First-principles data

Crystal & System & Method & Remark & Result \\
\hline
bare Ru(0001) surface & reaction Ta(NtBu)(NMe2)3 → C10H26N4Ta* + H* (by C-H scission; Ta(NtBu)(NMe2)3 = (tert-butylimido)tris(dimethylamido)tantalum) at a full inhibitor layer of butanethiol (bound by BuSH → C4H9S* + ½ H2; 5.7 per nm²), less one molecule per cell,, supercell area 1.57 nm², p$_{gas}$ = 10 Pa & transition-state theory on r2SCAN+rVV10 & not checked against measurements; an unconfirmed saddle; with estimated vibrations & Arrhenius activation energy of the reaction from the adsorbed state at 250 °C 2.02 eV; log10 of the pre-exponential factor for the reaction from the adsorbed state in s⁻¹ at 250 °C 8.8; log10 of the first-order rate constant for reaction of the adsorbed species, in s⁻¹, at 250 °C -10.6; log10(k$_{rev}$/s⁻¹) at 250 °C 8.1; base-10 logarithm of the reactive sticking coefficient, 250 °C -24.0 \\
a-HfO$_{2}$ with 6.7 F/nm² & reaction Ru(tmm)(CO)3 → Ru(tmm)(CO)2* + CO (Ru(tmm)(CO)3 = tricarbonyl(trimethylenemethane)ruthenium) at a full inhibitor layer of aniline (bound by aniline → aniline*; 3.3 per nm²), less one molecule per cell,, supercell area 1.19 nm², p$_{gas}$ = 10 Pa & transition-state theory on optB88-vdW//r2SCAN+rVV10 & not checked against measurements; one patch of a glass that a learned potential made; the slab has a lower form; with estimated vibrations & Arrhenius activation energy of the reaction from the adsorbed state at 250 °C 1.91 eV; log10 of the first-order rate constant for reaction of the adsorbed species, in s⁻¹, at 250 °C -5.7; log10(k$_{rev}$/s⁻¹) at 250 °C 9.8; 250 °C desorption rate constant of the gaseous product, as log10(k/s⁻¹) 13.0; base-10 logarithm of the reactive sticking coefficient, 250 °C -15.2 \\
amorphous SiO$_{2}$ film surface with an areal OH density of 4.1/nm² & reaction CCTBA → Co2(CO)5(C6H10)* + CO (CCTBA = dicobalt hexacarbonyl tert-butylacetylene) at a full inhibitor layer of (dimethylamino)trimethylsilane (bound by SiMe3(NMe2) + H* → SiC3H9* + C2H7N; 2.8 per nm²), less one molecule per cell,, supercell area 1.45 nm², p$_{gas}$ = 10 Pa & transition-state theory on r2SCAN+rVV10 & not checked against measurements; from a constrained structure, not a true saddle; one patch of a glass that a learned potential made; the slab has a lower form; with estimated vibrations & Arrhenius activation energy of the reaction from the adsorbed state at 250 °C 1.60 eV; log10 of the pre-exponential factor for the reaction from the adsorbed state in s⁻¹ at 250 °C 14.6; log10 of the first-order rate constant for reaction of the adsorbed species, in s⁻¹, at 250 °C -0.9; log10(k$_{rev}$/s⁻¹) at 250 °C 10.8; base-10 logarithm of the reactive sticking coefficient, 250 °C -12.7 \\
bare Cu(100) surface & reaction Ru(EtCp)2 → C14H17Ru* + H* (by C-H scission; Ru(EtCp)2 = bis(ethylcyclopentadienyl)ruthenium) at a full inhibitor layer of butanethiol (bound by BuSH → C4H9S* + ½ H2; 5.9 per nm²), supercell area 1.01 nm², p$_{gas}$ = 10 Pa & transition-state theory on r2SCAN+rVV10 & not checked against measurements; a surface atom is drawn up, over an unknown barrier; crowded by its periodic images; from a constrained structure, not a true saddle; its electronic state is in doubt; with estimated vibrations & Arrhenius activation energy of the reaction from the adsorbed state at 250 °C 4.57 eV; log10 of the pre-exponential factor for the reaction from the adsorbed state in s⁻¹ at 250 °C 13.7; log10 of the first-order rate constant for reaction of the adsorbed species, in s⁻¹, at 250 °C -30.4 \\
bare W(110) surface & reaction [C6H5O]* + HfCl4 → Cl* + [C6H5O]HfCl3* at a full inhibitor layer of phenol (bound by phenol → C6H5O* + ½ H2; 2.7 per nm²), supercell area 1.48 nm², p$_{gas}$ = 10 Pa & transition-state theory on rev-vdW-DF2//r2SCAN+rVV10 & not checked against measurements; from a constrained structure, not a true saddle; the top may be a constrained point on the way into the layer; with estimated vibrations & Arrhenius activation energy of the reaction from the adsorbed state at 250 °C 0.22 eV; log10 of the first-order rate constant for reaction of the adsorbed species, in s⁻¹, at 250 °C 11.2; log10(k$_{rev}$/s⁻¹) at 250 °C 5.3; base-10 logarithm of the per-site forward rate in s⁻¹ at 250 °C, assuming no reverse reaction 2.8 \\
bare TiN(100) & reaction [C6H6N]* + Mo(CO)6 → [C6H6N]Mo(CO)5* + CO at a full inhibitor layer of aniline (bound by aniline → C6H6N* + ½ H2; 4.5 per nm²), less one molecule per cell,, 1.78 nm² cell, gas at 10 Pa & transition-state theory on rev-vdW-DF2//r2SCAN+rVV10 & not checked against measurements; its electronic state is in doubt; with estimated vibrations & Arrhenius activation energy of the reaction from the adsorbed state at 250 °C 1.61 eV; log10 of the first-order rate constant for reaction of the adsorbed species, in s⁻¹, at 250 °C -5.7 \\